According to r²SCAN, Cs2KPa2O7 [I4/mmm] has a nearest neighbours (Pa–O) of 2.02 Å, a nearest neighbours (K–O) of 3.05 Å and a nearest neighbours (Cs–O) of 3.14 Å. At the r²SCAN level, orthorhombic CaGa5Pt2 [Immm] shows a nearest neighbours (Pt–Ga) of 2.42 Å and a nearest neighbours (Ca–Pt) of 3.22 Å. According to r²SCAN, tetragonal NiPt2Zr [P4/mmm] has a nearest neighbours (Ni–Pt) of 2.78 Å and a nearest neighbours (Zr–Pt) of 2.78 Å. According to r²SCAN, tetragonal CrPd5Te [P4/mmm] has a nearest neighbours (Pd–Te) of 2.68 Å, a nearest neighbours (Cr–Pd) of 2.77 Å and a nearest neighbours (Pd–Pd) of 2.77 Å. At the r²SCAN level, monoclinic AgLiPuS3 [P2_1/m] shows a nearest neighbours (Ag–S) of 2.52 Å, a nearest neighbours (Li–S) of 2.54 Å and a nearest neighbours (Pu–S) of 2.59 Å. At the r2SCAN+U level, ErCu3O2(SeO3)2Cl [Pmmn] shows a nearest neighbours (Se–O) of 1.71 Å, a nearest neighbours (Cu–O) of 1.89 Å, a nearest neighbours (Er–O) of 2.26 Å and a nearest neighbours (Cu–Cl) of 2.99 Å. At the r2SCAN+rVV10 level, orthorhombic Ba3O [Cmme] shows a nearest neighbours (Ba–O) of 2.48 Å and a nearest neighbours (Ba–Ba) of 3.82 Å. According to r2SCAN+rVV10, triclinic C24H32N6O2S4 [P-1] has a nearest neighbours (H–N) of 1.04 Å, a nearest neighbours (C–H) of 1.08 Å, a nearest neighbours (C–O) of 1.24 Å, a nearest neighbours (C–N) of 1.30 Å, a nearest neighbours (C–C) of 1.39 Å and a nearest neighbours (C–S) of 1.66 Å. At the r²SCAN level, double perovskite O6SbScSr2 [P2_1/c] shows a nearest neighbours (Sb–O) of 1.98 Å, a nearest neighbours (Sc–O) of 2.09 Å and a nearest neighbours (Sr–O) of 2.55 Å. At the r2SCAN+rVV10 level, tetragonal BrOY [P4/nmm] shows a nearest neighbours (Y–O) of 2.22 Å and a nearest neighbours (Y–Br) of 3.16 Å. According to r²SCAN, hexagonal Mg2NiSn [P6_3/mmc] has a nearest neighbours (Ni–Sn) of 2.57 Å and a nearest neighbours (Mg–Ni) of 2.76 Å. At the r²SCAN level, SrAgGa2Ge [Imm2] shows a nearest neighbours (Ga–Ge) of 2.52 Å, a nearest neighbours (Ag–Ga) of 2.62 Å, a nearest neighbours (Ga–Ga) of 2.64 Å and a nearest neighbours (Sr–Ge) of 3.34 Å. According to r²SCAN, monoclinic GeNi2V [P2_1/m] has a nearest neighbours (Ni–Ge) of 2.33 Å and a nearest neighbours (V–Ge) of 2.53 Å. According to r²SCAN, Ba2Pd4ZnSn3 [P-4m2] has a nearest neighbours (Pd–Sn) of 2.69 Å, a nearest neighbours (Pd–Zn) of 2.69 Å and a nearest neighbours (Ba–Zn) of 3.55 Å. At the r²SCAN level, Li2TlHgF8 [I-4m2] shows a nearest neighbours (Li–F) of 1.83 Å, a nearest neighbours (Hg–F) of 2.11 Å and a nearest neighbours (Tl–F) of 2.13 Å. At the r²SCAN level, rhombohedral AgBaInPd [R3m] shows a nearest neighbours (Pd–In) of 2.75 Å, a nearest neighbours (Ag–In) of 2.84 Å and a nearest neighbours (Ba–Pd) of 3.24 Å. According to r2SCAN+U, triclinic Ag4F7Ni [P-1] has a nearest neighbours (Ni–F) of 1.93 Å and a nearest neighbours (Ag–F) of 2.18 Å. At the r²SCAN level, monoclinic Ga6TaV5 [P2/m] shows a nearest neighbours (Ga–Ga) of 2.67 Å, a nearest neighbours (V–V) of 2.70 Å and a nearest neighbours (Ta–V) of 2.74 Å. According to r²SCAN, tetragonal Rh4RuV4 [I4/mmm] has a nearest neighbours (V–Ru) of 2.53 Å and a nearest neighbours (V–Rh) of 2.64 Å. At the r2SCAN+rVV10 level, monoclinic AsLa4SSb2 [P2/m] shows a nearest neighbours (La–As) of 3.07 Å, a nearest neighbours (La–S) of 3.07 Å and a nearest neighbours (La–Sb) of 3.21 Å. At the r²SCAN level, cubic Br3Li6N [Fm-3m] shows a nearest neighbours (Li–N) of 1.89 Å and a nearest neighbours (Li–Br) of 2.59 Å. At the r²SCAN level, orthorhombic NiTiZn [Cmcm] shows a nearest neighbours (Ti–Ni) of 2.48 Å and a nearest neighbours (Zn–Zn) of 2.49 Å. According to r2SCAN+U, trigonal Fe2NiO9Sr3 [P-3m1] has a nearest neighbours (Fe–O) of 1.86 Å, a nearest neighbours (Ni–O) of 1.95 Å and a nearest neighbours (Sr–O) of 2.70 Å. According to r2SCAN+U, FeVO4 [Pnc2] has a nearest neighbours (V–O) of 1.71 Å and a nearest neighbours (Fe–O) of 1.99 Å.